Q: What does HSE06 (partly with r2SCAN force constants) + T-matrix and Boltzmann transport give for a F atom occupying an O lattice site in wurtzite beryllium monoxide in P6₃mc, no. 186 (+1 charge state, 1 × 10²⁰ defects per cm³, excluding scattering by free carriers, isotropic average) (remark: the same calculation in r2SCAN missed its lab check on dopants that give free carriers; the defect's scattering is probably a little low)?
A: The lattice contribution to thermal conductivity at 300 K including boundary scattering with Lb = 20 nm is 49.5 W/(m K), the lattice contribution to thermal conductivity at 300 K including boundary scattering with Lb = 100 nm is 119 W/(m K) and the lattice contribution to thermal conductivity at 300 K including boundary scattering with Lb = 1000 nm is 202 W/(m K).

Task: estimate the harmonic transition-state theory on optB88-vdW//rev-vdW-DF2 result for the reaction SiH2F2* → SiHF2* + H* on Si-terminated NiSi2(111) (remark: the same calculation in rev-vdW-DF2 missed its lab check on barriers).
Answer: log10 of the forward rate constant in s⁻¹ at 200 °C 6.0, log10 of the forward rate constant in s⁻¹ at 300 °C 7.0, log10 of the forward rate constant in s⁻¹ at 400 °C 7.6, log10 of the backward rate constant in site⁻¹ s⁻¹ at 300 °C and unit coverages 2.4 and log10 of the reactive sticking coefficient at 300 °C -6.0

Q: What does GGA-PBEsol give for Ca-substituted polar orthorhombic Hf₀.₅Zr₀.₅O₂ with Ca on 3.12% of cation sites and 1.56% of the O sites vacant to compensate it ((111) thin film under +3% epitaxial strain, equal biaxial, one Zr₁₆Hf₁₅CaO₆₃ SQS supercell, single-domain, Cartesian 1 along the longest lattice vector of the polar cell, 3 along +P with fluorite as the zero of polarization) (remark: not checked against measurements)?
A: The C11 is 232 GPa, the C22 is 348 GPa, the C33 is 353 GPa, the C23 is 106 GPa, the C13 is 62 GPa and the C12 is 85 GPa.

Q: What does HSE06 give for the C interstitial in monoclinic hafnium dioxide (charge +1, spin 1/2, about C1 symmetry, nucleus: O with 1 C at 1.42 Å and 3 Hf at 2.17 to 2.38 Å, 1.42 Å from the atom with the most spin)?
A: The oxygen-17 hyperfine interaction tensor eigenvalue closest to zero is -1.72 MHz, the ¹⁷O principal hyperfine coupling constant (middle by magnitude) is -3.33 MHz, the largest-magnitude principal value of the ¹⁷O hyperfine tensor is -48.7 MHz and the core contribution to the ¹⁷O Fermi contact term is 10.6 MHz.